| Formula | Case | Functional | Remark | Gibbs free energy of the reactant complex relative to the separated reactants at 25 °C [kJ/mol] | Free energy of activation (ΔG‡) measured from the separate reactants for Ge-Si bond rupture accompanied by Ge-F bond formation and hydrogen transfer at 25 °C [kJ/mol] | ΔG of the product complex vs. separated reactants (25 °C) [kJ/mol] |
|---|---|---|---|---|---|---|
| aqueous cleavage of the Ge-Si bond of GeH2-Si on an edge of a ten-atom cage cut from silicon and capped with H, as on a (100) face, with Si elsewhere (a cluster model of SiGe) by HF2⁻ | 3 additional explicit water molecules, 1 M etchant, direct pathway without adduct formation | ωB97M-V/C-PCM//B3LYP-D4 | this method missed its lab check | 37.7 | 162.5 | 44.4 |